When the point defect H_{i} in AsInPd5 in P4/mmm is calculated with r²SCAN (remark: sensitive to the k-mesh), the binding energy of one added H atom is -0.69 eV.